crystal  space group  system  theory  remark  result
Ta2LuYO8  P2  -  PBEsol  -  bulk modulus 153 GPa
AuCoMn2Sb2  R3m  -  PBEsol  -  magnetic moment 1.34 μB/atom
MoWGeSi3  Pm  biaxial ε∥ = -2%, (001) plane  PET-MAD-S 1.6 (machine-learned potential)  -  volume 13.3 Å³/atom
Cu2ClBr  Amm2  -  GFN1-xTB (tight binding)  doubtful: it relaxed to a cell whose proportions differ from the given one's by over 8%  theoretical smallest direct gap 1.216 eV